DFT results

| Crystal | Symmetry | Method | Volume per atom [A^3/atom] |
|---|---|---|---|
| K2InAlTe4 | I-42m | r2SCAN+rVV10 | 33 |